Calculated properties

Ba3ZrTi2O9 (P4mm) | SevenNet-l3i5 (machine-learned potential) | volume: 14.0 Å³/atom